DFT results

Crystal  Symmetry  Theory  High-frequency dielectric constant  Lowest optical phonon frequency at Γ [cm⁻¹]  Highest zone-centre vibrational frequency including the LO shift [cm⁻¹]
LiCa2SiN3  C2/m  DFT-r2SCAN  4.77  -44  978